Simulation summary

AM05 run on As2Pd2Y in P-3m1, trigonal finished: cell volume per atom = 19 Å³/atom
sX-LDA run on La3Tl3Se2STe3 in Cm finished: cell volume per atom = 33 Å³/atom
PBEsol run on C3Ta2Zr4 in P3m1, trigonal finished: cell volume per atom = 16 Å³/atom
HSE06 run on Al3BP3Sb in P3m1, trigonal finished: cell volume per atom = 20 Å³/atom
r2SCAN run on CsF6LiNi in P312, trigonal finished: cell volume per atom = 16 Å³/atom
optB88-vdW run on BiBr6CsLi2 in R-3, rhombohedral finished: cell volume per atom = 35 Å³/atom
PET-MAD-S 1.6 (machine-learned potential) run on IrLaSr in P3m1, trigonal finished: cell volume per atom = 36 Å³/atom
PBEsol run on CoPt8 in I4/mmm, tetragonal, P = 10 GPa finished: cell volume per atom = 14 Å³/atom
MACE-MPA-0 (machine-learned potential) run on Ga4AlP4As in Imm2 finished: cell volume per atom = 21 Å³/atom
PBEsol run on AsMg4Pd6Sb in C2/m, monoclinic finished: cell volume per atom = 16 Å³/atom
HSE12s run on Ge2HfPt2 in I4/mmm, tetragonal finished: cell volume per atom = 17 Å³/atom
HSEsol+SOC run on MgY5 in P-6m2, hexagonal finished: cell volume per atom = 32 Å³/atom
rev-vdW-DF2 run on AlHfZr2 in I4/mmm, tetragonal finished: cell volume per atom = 21 Å³/atom
HSE06 run on NiTa in P4/nmm, tetragonal finished: cell volume per atom = 14 Å³/atom
r2SCAN run on Sc2S3 in C2/m, -0.75% uniaxial strain along [010] finished: cell volume per atom = 21 Å³/atom
PBEsol run on Hf2Ru in P-3m1 finished: cell volume per atom = 18 Å³/atom